Simulation summary

Crystal & Case & Method & E_vac − E_CBM [eV] \\
\hline
antimony(III) sulfide & 2D form, isotropic in-plane strain of +2.4% & DFT (PBE) & 4.65 \\
SnCdO2 & 2D form & HSE06@PBE & 3.18 \\